{"formula": "AuNbS3 (gold niobium sulfide)", "sg": "P21/m, No. 11", "xc": "HSE06+D3(BJ)", "calculated minimum direct energy gap [eV]": 0.772}